First-principles data

unsupported 6-cation-layer (001) slab cleaved from ferroelectric o-HfO2 (Pca21), polar axis c, 1×2 cell, with 2 × (OH⁻ added on the positive face and H⁺ added on the negative face), doped with 2 In for Hf and 1 O vacancy per 52 Å² cell, dopants in the outermost cation layer at the polarization's positive face; one-shot HSE06 on r2SCAN+rVV10 orbitals and geometries (remark: the same calculation in r2SCAN+rVV10 missed its lab check; includes a lasting rearrangement of the host); segregation energy from the film's middle (negative if favorable) -0.116 eV per In